DFT results

At the harmonic transition-state theory on RPBE//rev-vdW-DF2 level, cyclo[CH2CH2CH2CHCH]* + * → cyclo[CH2CH2CHCHCH]* + H* over Rh(100) shows a log10 k_fwd (s⁻¹) at 200 °C of 9.9, a log10 k_fwd (s⁻¹) at 300 °C of 10.5, a log10 k_fwd (s⁻¹) at 400 °C of 10.9, a log10 of the reverse reaction rate per site in s⁻¹ at unit coverages and 300 °C of 7.7 and a log10 of the reaction probability per gas-surface collision at 300 °C of -4.7.
According to r²SCAN, Zn interstitial at the As-core 30° Shockley partial dislocation in AlAs in F-43m (Burgers vector 1/6⟨112⟩, line along ⟨110⟩, glide plane (111), core structure: glide set, with its core atoms paired along the line, one defect per 16.1 Å of line) has a d_min(Zn–X) in bulk, X = any neighboring atom, charge state +2 of 2.49 angstrom and a Löwdin atomic charge on Zn in the bulk (q = +2) of 1.39 e.
At the r²SCAN level, tetragonal (P42/nmc) Hf0.5Zr0.5O2 with Sn on 6.25% of the cation sites (clamped to the polar phase's (001) plane at 0% biaxial strain, in its own lowest orientation, one quasi-random Hf15Zr15Sn2O64 cell) (remark: the same calculation in r2SCAN+rVV10 missed its lab check) shows a relative energy with respect to the ferroelectric Pca2_1 film of 52.2 meV per formula unit.
At the r²SCAN level, a vacant O site with 2 N occupying 2 adjacent O sites, near the amorphous SiO2/amorphous InGaZnO4 interface (z = 3.3 Å into amorphous InGaZnO4, with z = 0 at interface 1) (remark: one site in one model; shallow levels aren't counted; includes a wider rearrangement of the stack; a more oxidized form may be more stable) shows a stable charge state at the a-InGaZnO4 VBM of 6 e and a most stable charge state when EF lies at the CBM of a-InGaZnO4 of 0.00 e.